Computed values

Task: estimate the r²SCAN+rVV10 result for a supported Mg_4 cluster on bare TiN(111), Ti-terminated (most stable structure located, not reacted with the substrate) (remark: this method missed its lab check; the slab's magnetism may be an artefact).
Answer: energy released per atom when isolated adatoms aggregate into the cluster (positive if exothermic) 0.09 eV, E_(N−1) + E1 − EN (adsorbed clusters and isolated adatom) 0.18 eV, E_form per atom (vs. bulk metal) -0.46 eV, Eb = (E_slab + n E_atom − E_cluster/slab)/n 2.27 eV and dissociation energy into adsorbed 2-atom and 2-atom clusters 0.31 eV

Task: estimate the DFT (PBEsol) result for a 6-atom Au cluster on bare α-Al2O3(0001) (lowest form found, unreacted with the surface) (remark: the same calculation in r2SCAN+rVV10 missed its lab check; the flat form isn't level).
Answer: energy released per atom when isolated adatoms aggregate into the cluster (positive if exothermic) 1.68 eV, E_(N−1) + E1 − EN (adsorbed clusters and isolated adatom) 2.79 eV, E_form per atom (vs. bulk metal) 1.04 eV, Eb = (E_slab + n E_atom − E_cluster/slab)/n 2.69 eV, dissociation energy into adsorbed 4-atom and 2-atom clusters 1.79 eV and dissociation energy into adsorbed 3-atom and 3-atom clusters 2.46 eV

Q: What does rev-vdW-DF2 give for a 2-atom ruthenium nucleus on the clean GaN(10-10) surface (most stable structure located, not reacted with the substrate) (remark: the same calculation in r2SCAN+rVV10 missed its lab check)?
A: The energy released per atom when isolated adatoms aggregate into the cluster (positive if exothermic) is 1.25 eV, the E_(N−1) + E1 − EN (adsorbed clusters and isolated adatom) is 2.49 eV, the E_form per atom (vs. bulk metal) is 2.60 eV and the Eb = (E_slab + n E_atom − E_cluster/slab)/n is 4.56 eV.

Task: estimate the r²SCAN+rVV10 result for a 6-atom Sn cluster on bare tetragonal W2N(001), of the β-Mo2N type (lowest form found, unreacted with the surface) (remark: this method missed its lab check; the program warned about an electronic state; the slab's magnetism may be an artefact; the surface is metastable, as it has a lower form).
Answer: energy released per atom when isolated adatoms aggregate into the cluster (positive if exothermic) -0.42 eV, E_(N−1) + E1 − EN (adsorbed clusters and isolated adatom) -1.06 eV, Eb = (E_slab + n E_atom − E_cluster/slab)/n 4.52 eV, dissociation energy into adsorbed 4-atom and 2-atom clusters -0.22 eV and dissociation energy into adsorbed 3-atom and 3-atom clusters -0.43 eV

Task: estimate the r²SCAN+rVV10 result for Au_5 cluster on 1L-MoS2 (most stable structure located, not reacted with the substrate) (remark: this method missed its lab check).
Answer: energy released per atom when isolated adatoms aggregate into the cluster (positive if exothermic) 1.32 eV, E_(N−1) + E1 − EN (adsorbed clusters and isolated adatom) 1.47 eV, E_form per atom (vs. bulk metal) 1.46 eV, Eb = (E_slab + n E_atom − E_cluster/slab)/n 2.36 eV and dissociation energy into adsorbed 3-atom and 2-atom clusters 1.51 eV

Q: What does r²SCAN+rVV10 give for Ir_2 supported on Ge(100)(2×1)-H, two H per dimer (one on each dimer atom) (putative global minimum, including any reaction with the surface) (remark: this method missed its lab check; may include a change of the surface itself; it reacts with the surface, and a lower structure may well be missing)?
A: The energy released per atom when isolated adatoms aggregate into the cluster (positive if exothermic) is 0.93 eV, the E_form per atom (vs. bulk metal) is 1.50 eV and the Eb = (E_slab + n E_atom − E_cluster/slab)/n is 6.08 eV.

Q: What does DFT (PBEsol) give for Ir5 cluster adsorbed on graphene (most stable structure located, not reacted with the substrate) (remark: the same calculation in r2SCAN+rVV10 missed its lab check)?
A: The energy released per atom when isolated adatoms aggregate into the cluster (positive if exothermic) is 2.92 eV, the E_(N−1) + E1 − EN (adsorbed clusters and isolated adatom) is 3.80 eV, the E_form per atom (vs. bulk metal) is 3.63 eV, the Eb = (E_slab + n E_atom − E_cluster/slab)/n is 4.74 eV and the dissociation energy into adsorbed 3-atom and 2-atom clusters is 4.32 eV.

Q: What does r²SCAN+rVV10 give for a cluster of 3 Ir atoms on the clean β-Mo2N(001) surface (most stable structure located, not reacted with the substrate) (remark: this method missed its lab check; rests on an intact structure that is metastable against reacting with the surface; the slab's magnetism may be an artefact)?
A: The energy released per atom when isolated adatoms aggregate into the cluster (positive if exothermic) is 0.01 eV, the E_(N−1) + E1 − EN (adsorbed clusters and isolated adatom) is 0.74 eV, the E_form per atom (vs. bulk metal) is 1.15 eV and the Eb = (E_slab + n E_atom − E_cluster/slab)/n is 6.43 eV.

Q: What does r²SCAN+rVV10 give for a 2-atom Mg cluster on monolayer WSe2 (lowest form found, unreacted with the surface) (remark: this method missed its lab check)?
A: The energy released per atom when isolated adatoms aggregate into the cluster (positive if exothermic) is 0.18 eV, the E_(N−1) + E1 − EN (adsorbed clusters and isolated adatom) is 0.37 eV, the E_form per atom (vs. bulk metal) is 1.37 eV and the Eb = (E_slab + n E_atom − E_cluster/slab)/n is 0.44 eV.

Q: What does r²SCAN+rVV10 give for a 1T-HfS2-monolayer-supported Mo2 cluster (most stable structure located, not reacted with the substrate) (remark: this method missed its lab check; rests on an intact structure that is metastable against reacting with the surface)?
A: The energy released per atom when isolated adatoms aggregate into the cluster (positive if exothermic) is -0.30 eV, the E_(N−1) + E1 − EN (adsorbed clusters and isolated adatom) is -0.59 eV, the E_form per atom (vs. bulk metal) is 3.21 eV and the Eb = (E_slab + n E_atom − E_cluster/slab)/n is 2.78 eV.

Q: What does r²SCAN+rVV10 give for a supported Cu_2 cluster on bare WC(0001), W-terminated (most stable structure located, not reacted with the substrate) (remark: this method missed its lab check)?
A: The energy released per atom when isolated adatoms aggregate into the cluster (positive if exothermic) is 0.01 eV, the E_(N−1) + E1 − EN (adsorbed clusters and isolated adatom) is 0.01 eV, the E_form per atom (vs. bulk metal) is 0.31 eV and the Eb = (E_slab + n E_atom − E_cluster/slab)/n is 3.83 eV.

Q: What does rev-vdW-DF2 give for Cu_5/ZnO(10-10) (wurtzite, bare surface) (most stable structure located, not reacted with the substrate) (remark: the same calculation in r2SCAN+rVV10 missed its lab check)?
A: The energy released per atom when isolated adatoms aggregate into the cluster (positive if exothermic) is 0.82 eV, the E_(N−1) + E1 − EN (adsorbed clusters and isolated adatom) is 1.05 eV, the E_form per atom (vs. bulk metal) is 0.99 eV, the Eb = (E_slab + n E_atom − E_cluster/slab)/n is 2.61 eV and the dissociation energy into adsorbed 3-atom and 2-atom clusters is 0.94 eV.

Q: What does r²SCAN+rVV10 give for a 3-atom Rh cluster on Ir(111) (lowest form found, unreacted with the surface) (remark: this method missed its lab check)?
A: The energy released per atom when isolated adatoms aggregate into the cluster (positive if exothermic) is 0.49 eV, the E_(N−1) + E1 − EN (adsorbed clusters and isolated adatom) is 0.92 eV, the E_form per atom (vs. bulk metal) is 0.81 eV and the Eb = (E_slab + n E_atom − E_cluster/slab)/n is 4.98 eV.

Q: What does DFT (PBEsol) give for Bi4/H-Si(111), with one H on every top Si atom (most stable structure located, not reacted with the substrate) (remark: the same calculation in r2SCAN+rVV10 missed its lab check; rests on an intact structure that is metastable against reacting with the surface)?
A: The energy released per atom when isolated adatoms aggregate into the cluster (positive if exothermic) is 2.29 eV and the E_(N−1) + E1 − EN (adsorbed clusters and isolated adatom) is 3.83 eV.

Q: What does r²SCAN+rVV10 give for a 4-atom cobalt nucleus on the clean NiAl(110) surface (most stable structure located, not reacted with the substrate) (remark: this method missed its lab check)?
A: The energy released per atom when isolated adatoms aggregate into the cluster (positive if exothermic) is 0.21 eV, the E_(N−1) + E1 − EN (adsorbed clusters and isolated adatom) is 0.52 eV, the Eb = (E_slab + n E_atom − E_cluster/slab)/n is 3.86 eV and the dissociation energy into adsorbed 2-atom and 2-atom clusters is 0.75 eV.

Task: estimate the r²SCAN+rVV10 result for a 2-atom gold nucleus on the clean ZrN(100) surface (most stable structure located, not reacted with the substrate) (remark: this method missed its lab check).
Answer: energy released per atom when isolated adatoms aggregate into the cluster (positive if exothermic) 0.05 eV, E_(N−1) + E1 − EN (adsorbed clusters and isolated adatom) 0.09 eV, E_form per atom (vs. bulk metal) 0.26 eV and Eb = (E_slab + n E_atom − E_cluster/slab)/n 3.56 eV

Q: What does DFT (PBEsol) give for a 5-atom Ag cluster on bare InP(110) (lowest form found, unreacted with the surface) (remark: the same calculation in r2SCAN+rVV10 missed its lab check; may include a change of the surface itself; rests on an intact structure that is metastable against reacting with the surface; the flat form isn't level)?
A: The energy released per atom when isolated adatoms aggregate into the cluster (positive if exothermic) is 0.46 eV, the E_form per atom (vs. bulk metal) is 0.68 eV, the Eb = (E_slab + n E_atom − E_cluster/slab)/n is 2.41 eV and the dissociation energy into adsorbed 3-atom and 2-atom clusters is 0.01 eV.

Task: estimate the r²SCAN+rVV10 result for Bi cluster with 2 atoms on Ru(0001) (most stable structure located, not reacted with the substrate) (remark: this method missed its lab check).
Answer: energy released per atom when isolated adatoms aggregate into the cluster (positive if exothermic) 0.04 eV, E_(N−1) + E1 − EN (adsorbed clusters and isolated adatom) 0.09 eV and Eb = (E_slab + n E_atom − E_cluster/slab)/n 4.34 eV

Q: What does HSE06+D3(BJ)//r²SCAN+rVV10 give for a 4-atom aluminum nucleus on the clean MgO(100) surface (most stable structure located, not reacted with the substrate) (remark: the same calculation in r2SCAN+rVV10 missed its lab check)?
A: The energy released per atom when isolated adatoms aggregate into the cluster (positive if exothermic) is 1.19 eV, the Eb = (E_slab + n E_atom − E_cluster/slab)/n is 2.70 eV and the dissociation energy into adsorbed 2-atom and 2-atom clusters is 2.13 eV.

Task: estimate the RPBE result for Ta cluster with 6 atoms on Ti(0001) (most stable structure located, not reacted with the substrate) (remark: the same calculation in r2SCAN+rVV10 missed its lab check; the slab's magnetism may be an artefact).
Answer: energy released per atom when isolated adatoms aggregate into the cluster (positive if exothermic) 1.13 eV, E_(N−1) + E1 − EN (adsorbed clusters and isolated adatom) 1.41 eV, E_form per atom (vs. bulk metal) 0.82 eV, Eb = (E_slab + n E_atom − E_cluster/slab)/n 6.65 eV, dissociation energy into adsorbed 4-atom and 2-atom clusters 1.76 eV and dissociation energy into adsorbed 3-atom and 3-atom clusters 0.84 eV

Task: estimate the rev-vdW-DF2 result for Ni_4 on the (101) surface of α-cristobalite SiO2 bearing 4.9 F atoms per nm² (most stable structure located, not reacted with the substrate) (remark: the same calculation in r2SCAN+rVV10 missed its lab check; an atom lies within the surface; includes the cost of raising sunken adatoms to the surface).
Answer: energy released per atom when isolated adatoms aggregate into the cluster (positive if exothermic) 1.35 eV

Task: estimate the HSE06+D3(BJ)//r²SCAN+rVV10 result for a 1T-PtSe2-monolayer-supported Cu4 cluster (most stable structure located, not reacted with the substrate) (remark: the same calculation in r2SCAN+rVV10 missed its lab check).
Answer: energy released per atom when isolated adatoms aggregate into the cluster (positive if exothermic) 0.43 eV, Eb = (E_slab + n E_atom − E_cluster/slab)/n 2.18 eV and dissociation energy into adsorbed 2-atom and 2-atom clusters 1.12 eV

Task: estimate the DFT (PBEsol) result for a 4-atom Cu cluster on bare bixbyite In2O3(111) (most stable structure located, not reacted with the substrate) (remark: the same calculation in r2SCAN+rVV10 missed its lab check).
Answer: energy released per atom when isolated adatoms aggregate into the cluster (positive if exothermic) 0.04 eV, E_(N−1) + E1 − EN (adsorbed clusters and isolated adatom) 0.33 eV, E_form per atom (vs. bulk metal) 1.01 eV and Eb = (E_slab + n E_atom − E_cluster/slab)/n 3.07 eV

Q: What does RPBE give for a supported ruthenium cluster of 5 atoms on uncovered CoSi2(111) (Si-Co-Si trilayer-terminated) (most stable structure located, not reacted with the substrate) (remark: the same calculation in r2SCAN+rVV10 missed its lab check; a cluster reacted with the surface in this method; the flat form isn't level)?
A: The energy released per atom when isolated adatoms aggregate into the cluster (positive if exothermic) is -0.49 eV, the E_(N−1) + E1 − EN (adsorbed clusters and isolated adatom) is -1.24 eV, the E_form per atom (vs. bulk metal) is 0.31 eV and the Eb = (E_slab + n E_atom − E_cluster/slab)/n is 5.67 eV.